Within HSE12s, orthorhombic Ti3MoC3(001) surface (Cmcm, No. 63) (4.3 Å slab) (remark: doubtful) is found to have a calculated direct band gap of 0.510 eV.

Within HISS, half-Heusler LiGaSi(110) surface (16.4 Å slab) (remark: doubtful: the gap is so narrow that the bands may be crossed or inverted) is found to have a calculated direct band gap of 0.522 eV.

trigonal SrAg2S2 (P-3m1, No. 164) was studied in HISS+SOC, where its calculated direct band gap equals 2.313 eV.

The (010) surface of MgCdSSe (Pmc21) (14.4 Å film) was studied in HSE06 hybrid DFT, where its calculated direct band gap equals 2.742 eV.

Within HSE06 hybrid DFT, Pb2Ti3O8 (C2/m) is found to have a calculated direct band gap of 3.334 eV.

rhombohedral La2CoAlO6 (R-3, No. 148) was studied in HISS, where its calculated direct band gap equals 5.156 eV.

An atomically thin sheet of monoclinic YHSe2 (P2_1/m, No. 11) (2L) was studied in HLE17, where its calculated direct band gap equals 2.675 eV.

Mg2SeTe (I-42d) was studied in MS-B86bl, where its calculated direct band gap equals 3.014 eV.

Within HISS, the (010) surface of Bi2O3 (Pbcn) (10.4 Å film) is found to have a calculated direct band gap of 4.063 eV. As measured, bulk Bi2O3 (β, tetragonal, P-421c) has a band gap of 2.58 eV.

monoclinic Ba2AlSiP (P2_1/m, No. 11) was studied in r2SCAN meta-GGA, where its calculated direct band gap equals 0.611 eV.

Within r2SCAN meta-GGA, a sheet of Hf2ZrTiSe8 (P2/m) (2 layers) is found to have a calculated direct band gap of 0.355 eV.

Within HSE06 hybrid DFT, a slab cut parallel to the (010) plane of Ba2InPbP (roughly 10 angstroms thick, using the ordered phase's crystallographic axes) is found to have a calculated direct band gap of 0.465 eV.

Within HSE06 hybrid DFT, monoclinic ordered PdSe0.5S1.5(100) surface (P2_1, No. 4) (17.3 Å slab) is found to have a calculated direct band gap of 1.611 eV.

orthorhombic InGaAsSb (P222_1, No. 17) was studied in HSE12+SOC, where its calculated direct band gap equals 0.218 eV.

Within HSE06 hybrid DFT, tetragonal Mg2ZnN2 (I4/mmm, No. 139) is found to have a calculated direct band gap of 1.449 eV.

Within r2SCAN meta-GGA, the (11-20) surface of GaAl3AsSb3 (P3m1) (6.4 Å film) is found to have a calculated direct band gap of 0.871 eV.